First-principles data

5-cation-layer free-standing R3 HfO2(111) slab, indexed on a 5.1 × 5.1 × 5.1 Å cell, with 2 H2O taken up on each face per 44 Å² cell, faces named by its polarization as cut by r2SCAN+rVV10 (remark: not checked against measurements; the film left that phase as it relaxed, and what it became depends on the search; sensitive to the arrangement of H) → vacuum-level shift on going from the negatively to the positively polarised face 0.00 eV
a free-standing (001) film of 6 cation layers cut from polar orthorhombic (Pca21) ZrO2, polar axis c, with 2 HF taken up on each face per 27 Å² cell, faces named by its polarization as cut by HSE06 on r2SCAN+rVV10 geometries (remark: not checked against measurements; the film left that phase as it relaxed, and what it became depends on the search; sensitive to the arrangement of H) → vacuum-level shift on going from the negatively to the positively polarised face -0.01 eV
Pca2_1 Hf0.5Zr0.5O2 (011) slab in vacuum (8 cation layers), spontaneous polarization along c, Hf/Zr/Hf/Zr plane sequence, top and bottom surfaces each with 1 HF added per 37 Å² by PBEsol on r2SCAN+rVV10 geometries (remark: not checked against measurements; it may have no barrier to the lower form; sensitive to the arrangement of H; only metastable) → vacuum-level shift on going from the negatively to the positively polarised face -1.76 eV